First-principles data

According to r2SCAN+rVV10, Zn at the Ni position in NiCuSrP2 (No. 119) (1 out of 5) has an average DOS within approximately ±0.4 eV of the Fermi level of 0.268 states/eV per atom.

At the HSE level, a (001)-oriented slab of GeO2 (thickness ~10 Å, S replacing the outermost O atoms) shows an EA of 4.49 eV.

According to HSE, Zn at the Ga position (5-fold site) in Ga2CuPtSr (No. 129) (6.25% Zn substitution) has an average DOS within approximately ±0.4 eV of the Fermi level of 0.376 states/eV per atom.

According to vdW-DF2, I at the Te position (next to 2 Hf and 1 Zr) in ZrHf3S5Te3 (No. 6) (1 out of 6) (remark: doubtful: it includes the strain energy of another functional's geometry) has a substitution energy E_sub of -0.68 eV.

At the GGA-PBEsol level, Br at the Cl position in InAgFr2Cl6 (No. 225) (1 out of 24) shows a calculated maximum gap around the Fermi energy of 0.681 eV and a calculated E_gap (HOMO-LUMO) of 0.681 eV.

According to TPSSh, P at the O position (next to 2 Cd and 2 Sn) in Sn3Cd2MgO6 (No. 1) (1 out of 12) has a calculated maximum gap around the Fermi energy of 0.864 eV, a calculated E_gap (HOMO-LUMO) of 0.800 eV, a total spin moment per cell of 1 μB and a highest spin moment of any atom of 0.207 μB.

According to GGA-PBEsol, InZr2 (No. 12) has an average DOS within approximately ±0.2 eV of the Fermi level of 0.704 states/eV per atom.

At the HSE level, a neutral Se vacancy (site 6 of 6) in Cd4SSe3 (Pm) (32-atom cell) shows a calculated maximum gap around the Fermi energy of 1.754 eV and a calculated E_gap (HOMO-LUMO) of 1.754 eV.